Computed values

1. ScWB4 in Immm: r²SCAN E_f -0.68 eV per atom
2. AlSiS3 in R-3: r²SCAN E_f -0.92 eV per atom
3. BaCaBi in I4/mmm: GGA-PBE E_f -0.86 eV per atom
4. LiGdCu2P2 in P-3m1: r²SCAN E_f -0.90 eV per atom
5. OsRh5P3 in I-4m2: r²SCAN E_f -0.68 eV per atom
6. LaIr4B4 in P42/nmc, no spin: r²SCAN E_f -0.51 eV per atom
7. ordered Mg0.25Cd0.75Cl2 in R-3m: r²SCAN E_f -1.57 eV per atom
8. HfZrAl4 in P63mc: r²SCAN E_f -0.56 eV per atom
9. BaRh4Ge4 in I4/m: r²SCAN E_f -0.60 eV per atom
10. Na2SrGeO4 in P-421c: r²SCAN E_f -2.22 eV per atom
11. HgSeSO7 in P21: r²SCAN E_f -0.83 eV per atom
12. CsPt2Si2 in I4/mmm: r²SCAN E_f -0.54 eV per atom
13. ThRuB2 in Pnma: GGA-PBE E_f -0.56 eV per atom
14. Cs3TaSe4 in Pnma: r2SCAN+rVV10 E_f -1.41 eV per atom
15. norbergite-type Al3BO6: r²SCAN E_f -3.13 eV per atom
16. MgCdSi2Se6 in C222: r²SCAN E_f -0.71 eV per atom